Computed values

We ran r2SCAN meta-GGA on the (20-21) surface of Y8Sc18AlN27 in P3m1 (remark: may be polar) and found that its surface formation energy is 1.63 J/m². We ran r2SCAN meta-GGA on the (10$\bar{1}$3) surface plane of BaCa$_2$O$_3$ in P$\bar{3}$m1 and found that its surface formation energy is 0.65 J/m². We ran r2SCAN meta-GGA on rock-salt CaO in Fm$\bar{3}$m and found that its STH level depth is 1.09 eV and its hole self-trapping energy is 0.178 eV. When GdRhTe in Pnma is calculated with r²SCAN+rVV10, the calculated band gap is 0.00 eV. We ran r2SCAN meta-GGA on Ti$_5$VRh$_6$ in P4/mmm and found that its bulk modulus K is 197 GPa. We ran r2SCAN meta-GGA on Cd$_2$SeS in P3m1 and found that its high-frequency dielectric constant ε$_∞$ (r2SCAN) is 5.89. We ran r2SCAN meta-GGA on Zr$_6$CN$_5$ in C2/m and found that its bulk modulus K is 255 GPa. When SrAu$_5$In in I$\bar{4}$m2 is calculated with r2SCAN meta-GGA, the energy of adsorption of COOH (r²SCAN meta-GGA) is -1.36 eV, the energy of adsorption of HCOO (r²SCAN meta-GGA) is -2.42 eV and the COOH adsorption energy minus HCOO adsorption energy with the r2SCAN meta-GGA functional is 1.065 eV. When Ca8La8Co7CrNb8O48 in P1 is calculated with r²SCAN+U, the formation energy is -3.06 eV atom⁻¹. We ran r2SCAN meta-GGA on the (0 0 1) surface plane of alpha-BaAl$_2$Ge$_2$ (remark: on (001), N next to Al, H to Ge) and found that its activation barrier E$_a$ for NH$_3$(ads) dissociation calculated with the r2SCAN functional is 0.84 eV, its r2SCAN activation energy for NH$_3$ dissociation from the gas phase is 0.16 eV and its r²SCAN transition state energy for dissociative chemisorption of NH$_3$ is 0.161 eV. When a Co interstitial defect (Co$_{i}$) in MgGa$_2$GeN$_4$ in I$\bar{4}$2m is calculated with the study of a defect (r²SCAN, against HSE06's band edges), the E$_f$(defect) at E$_F$ = (E$_V$ + E$_C$)/2 for the most favorable chemical potentials is 4.19 eV and the interstitial E$_f$ at E$_F$ = E$_g$/2 (elemental chemical potential) is 4.01 eV. When Ta6SnSb in Pm-3 is calculated with r2SCAN meta-GGA, the magnetic moment is 0.00 μ_B/atom. We ran RPBE on the (0 1 0) surface plane of Cu$_2$CdSiTe$_3$Se in Cm (remark: relaxed again to a volume 9% larger than its try's) and found that its DFT-RPBE CO adsorption energy is -0.61 eV. When Pr$_2$CdSi$_2$ in P4/mbm is calculated with r2SCAN meta-GGA, the average energy of a set of vacancies is 1.93 eV. When La3RhO6 in R-3 is calculated with HSE06 hybrid DFT, the formation energy is -2.86 eV atom⁻¹. When the (1 0 2) surface plane of chalcopyrite CaGeN$_2$ is calculated with r2SCAN meta-GGA, the surface formation energy is 1.61 J/m².